DFT results

[PBEsol+DMFT] CoAl4 (I4/m): maximum dynamically screened moment of a d shell in the paramagnetic state = 0.166 μ_B, largest instantaneous d-shell magnetic moment = 1.386 μ_B, quasiparticle mass enhancement 1/Z = 1.220
[BEEF-vdW] SrMn2Cl6 (P-31m, No. 162): direction-averaged hole mass m_h (harmonic mean) = 2.336 m_0, maximum site-projected spin moment = 4.508 μ_B
[r²SCAN] MgCdZn2S4 (P-42m, No. 111): m_e* = 0.21 m_0
[PBEsol] LaAlF6 (R-3, No. 148): arithmetic mean of the Voigt and Reuss shear moduli = 15.93 GPa, VRH-averaged elastic modulus E = 26.40 GPa, elastic stiffness coefficient c11 = 28.06 GPa, elastic stiffness coefficient c12 = -18.29 GPa, elastic stiffness coefficient c13 = 3.85 GPa
[r²SCAN] Sr2AuAl (R3m, No. 160): basal-plane ρ_e-ph at 300 K = 30.55 μΩ-cm, ρ_c (phonon-limited, 300 K) = 48.56 μΩ-cm, EPC constant λ = 0.367, electronic mean free path at T = 300 K = 6.370 nm
[r²SCAN] ordered TaW0.5Mo0.5 (Fm-3m, No. 225): volume = 16.7 A^3/atom
[MGGAC] PbSiTeO6 (P312, No. 149): m_e* = 0.49 m_0
[PBEsol] Ta2O5 (ditantalum pentoxide) (Cmmm, No. 65), ε_biax = +2.4% in the (100) plane (remark: without LO-TO splitting): maximum zone-center phonon frequency (no LO-TO splitting) = 810 cm⁻¹